First-principles data

compound	symmetry	system	functional	result
Ni2Al	Pnma	-	r²SCAN	lattice constant a 4.932 Å; lattice constant b 3.732 Å; lattice constant c 7.314 Å; density 7.124 g/cm³; mean distance to the nearest neighbour 2.414 Å; mean distance from Ni to its 12 nearest neighbours 2.524 Å
intermetallic AgCu<sub>8</sub>In<sub>3</sub>	P3m1, trigonal	Sn incorporated on the In sublattice (next to 3 Ag, 12 Cu and 1 In), 1 out of 9	r²SCAN	lattice constant a 5.013 Å; lattice constant c 7.900 Å; mean distance from the doped site to its 16 nearest neighbours 2.942 Å; change in volume per atom 0.182 %
intermetallic Mg<sub>3</sub>WRh<sub>4</sub>	I4/mmm, tetragonal	-	r²SCAN	lattice constant a 4.357 Å; lattice constant c 12.40 Å
magnesium cadmium telluride MgCd<sub>2</sub>Te<sub>3</sub>	P3m1, trigonal	Bi incorporated on the Te sublattice (site 3 of 6), 1 out of 18	r²SCAN	lattice constant a 4.611 Å; lattice constant c 22.72 Å; mean distance from the doped site to its 4 nearest neighbours 2.853 Å; change in volume per atom 0.329 %